TiVCSi (P-3m1); AM05; density of states within about 0.2 eV of the Fermi level: 0.423 states/eV per atom
In2Ga3As2Bi3 (Imm2), +1.5% biaxial strain parallel to (001); PBEsol; density of states within about 0.2 eV of the Fermi level: 0.115 states/eV per atom; energy relative to the unstrained cell: 2.440 meV/atom; mean in-plane stress, positive in tension: 0.891 GPa
Hf2FeIn (P4/mmm); LDA (remark: doubtful: it relaxed to a cell whose proportions differ from the given one's by over 8%); density of states within about 0.2 eV of the Fermi level: 0.965 states/eV per atom; mean Fermi velocity: 2.238 10⁵ m/s; largest spin moment on one atom: 0.000 μB
Hf3ScP4 (P3m1); BEEF-vdW; density of states within about 0.2 eV of the Fermi level: 0.330 states/eV per atom
PdTe (Fm-3m), +1.5% biaxial strain parallel to (001), zero out-of-plane strain; r2SCAN+rVV10; density of states within about 0.2 eV of the Fermi level: 0.589 states/eV per atom; mean Fermi velocity: 9.823 10⁵ m/s; energy relative to the unstrained cell: 7.492 meV/atom; mean in-plane stress, positive in tension: 3.644 GPa
Zr5C4 (R-3m); GAM; density of states within about 0.2 eV of the Fermi level: 0.443 states/eV per atom
Mg5Ru4In (P4/mmm); r2SCAN+SOC; density of states within about 0.2 eV of the Fermi level: 0.876 states/eV per atom
CrCo3S4 (P-43m); optB88-vdW (remark: doubtful: the average over energy may be far from the value at the Fermi level itself, and can even change the other way); density of states within about 0.2 eV of the Fermi level: 0.950 states/eV per atom
FeAlSi2 (Cmcm), +4.5% uniaxial strain along [001]; TPSS; density of states within about 0.2 eV of the Fermi level: 0.368 states/eV per atom
LaB4C4 (P-6m2); PBEsol; density of states within about 0.2 eV of the Fermi level: 0.403 states/eV per atom
Pb2HgSTe2 (I4/mmm); PBEsol; density of states within about 0.2 eV of the Fermi level: 0.116 states/eV per atom
TiAu4 (C2/m); WC; density of states within about 0.2 eV of the Fermi level: 0.476 states/eV per atom
Sc2RuAu (Fm-3m); PBEsol; density of states within about 0.2 eV of the Fermi level: 0.563 states/eV per atom; mean Fermi velocity: 5.787 10⁵ m/s; shear modulus (Hill average): 33.60 GPa; Young's modulus (Hill average): 93.35 GPa; elastic constant C11: 160.9 GPa; elastic constant C12: 129.8 GPa
full-Heusler Mn2VAl; MVS (remark: doubtful); density of states within about 0.2 eV of the Fermi level: 0.374 states/eV per atom; mean Fermi velocity: 4.309 10⁵ m/s; spin polarisation near the Fermi level: 41.85 %; largest spin moment on one atom: 2.955 μB [experimental value: ordered moment = 1.5 μB (L21, for Mn, 298 K, neutron powder diffraction)]
HfPdP (P-62m), at the lattice parameters of HfPdAs; LDA; density of states within about 0.2 eV of the Fermi level: 0.565 states/eV per atom
WAl8 (I4/mmm), +1% biaxial strain parallel to (001); HSE06; density of states within about 0.2 eV of the Fermi level: 0.417 states/eV per atom; energy relative to the unstrained cell: 1.637 meV/atom; mean in-plane stress, positive in tension: 1.685 GPa
BaPt3Si (P4/nmm); LDA; density of states within about 0.2 eV of the Fermi level: 0.246 states/eV per atom
CS2 (P63/mmc); mTASK; density of states within about 0.2 eV of the Fermi level: 0.453 states/eV per atom
Zr4N3 (R3m); r2SCAN (remark: doubtful: the average over energy may be far from the value at the Fermi level itself, and can even change the other way); density of states within about 0.2 eV of the Fermi level: 0.652 states/eV per atom
Fe5Al3 (Im-3m), +2% biaxial strain in the (001) plane; PBEsol+SOC; density of states within about 0.2 eV of the Fermi level: 1.036 states/eV per atom; largest spin moment on one atom: 2.162 μB; largest orbital moment on one atom, in size: 0.047 μB
ErZrCo2 (Fm-3m), -1.5% biaxial strain parallel to (110); PBEsol (remark: doubtful); density of states within about 0.2 eV of the Fermi level: 1.939 states/eV per atom; mean Fermi velocity: 1.342 10⁵ m/s; spin polarisation near the Fermi level: -65.43 %; energy relative to the unstrained cell: 4.456 meV/atom
YbFeIn2 (Cmcm); HSE06; density of states within about 0.2 eV of the Fermi level: 0.369 states/eV per atom; spin polarisation near the Fermi level: -20.63 %; largest spin moment on one atom: 3.028 μB
WAs2 (C2/m); r2SCAN+rVV10; density of states within about 0.2 eV of the Fermi level: 0.392 states/eV per atom
WPt3 (P4/mmm); r2SCAN; density of states within about 0.2 eV of the Fermi level: 0.710 states/eV per atom; mean Fermi velocity: 5.637 10⁵ m/s